{"compound": "PNO", "space_group": "Cc", "method": "mTASK", "hole effective mass (harmonic mean over directions) [mₑ]": 1.289}
{"compound": "Y3Ga2Al2N7", "space_group": "R3m", "method": "DFT-PBEsol", "hole effective mass (harmonic mean over directions) [mₑ]": 0.451}
{"compound": "C6N6S3", "space_group": "P21", "system": "at 2 GPa", "method": "rVV10", "hole effective mass (harmonic mean over directions) [mₑ]": 2.663}
{"compound": "zircon LuVO4", "system": "uniaxial strain ε = +1% along [110]", "method": "HLE16", "remark": "doubtful", "hole effective mass (harmonic mean over directions) [mₑ]": 5.396}
{"compound": "CoAg3C6N6", "space_group": "P-31m", "method": "MS1", "hole effective mass (harmonic mean over directions) [mₑ]": 1.180}
{"compound": "NiHgF6", "space_group": "R-3", "method": "WC", "remark": "doubtful", "hole effective mass (harmonic mean over directions) [mₑ]": 3.468}
{"compound": "Cs2PdTe2", "space_group": "Immm", "method": "HLE17", "hole effective mass (harmonic mean over directions) [mₑ]": 0.968}
{"compound": "Zr2N2Te", "space_group": "Immm", "method": "mBJ", "hole effective mass (harmonic mean over directions) [mₑ]": 0.749}
{"compound": "wolframite InTaO4", "space_group": "P2/c", "system": "+2% biaxial strain in the (010) plane, other dimensions held", "method": "DFT-r2SCAN", "remark": "doubtful", "hole effective mass (harmonic mean over directions) [mₑ]": 2.090}
{"compound": "LuBiH2O2S2", "space_group": "Pm", "method": "BLYP", "remark": "doubtful", "hole effective mass (harmonic mean over directions) [mₑ]": 0.401}
{"compound": "Cd3Be2Te5", "space_group": "Imm2", "method": "GLLB-SC", "hole effective mass (harmonic mean over directions) [mₑ]": 0.290}
{"compound": "VNbO5", "space_group": "P4/nmm", "system": "uniaxial strain ε = +1.5% along [100]", "method": "r²SCAN+rVV10", "hole effective mass (harmonic mean over directions) [mₑ]": 2.153}
{"compound": "C6Al2Cl10N2S4", "space_group": "P-1", "system": "at a pressure of 6 GPa", "method": "rVV10", "remark": "doubtful", "hole effective mass (harmonic mean over directions) [mₑ]": 3.356}
{"compound": "MgCdZn2O4", "space_group": "R3m", "method": "DFT-r2SCAN", "hole effective mass (harmonic mean over directions) [mₑ]": 0.711}
{"compound": "PbZrO3", "space_group": "P2_1/m", "system": "uniaxially strained by +2.4% along [010], zero transverse strain", "method": "DFT-r2SCAN", "remark": "doubtful", "hole effective mass (harmonic mean over directions) [mₑ]": 1.067}
{"compound": "Mg4Hg4S7Se", "space_group": "P3m1", "method": "GLLB-SC", "hole effective mass (harmonic mean over directions) [mₑ]": 0.457}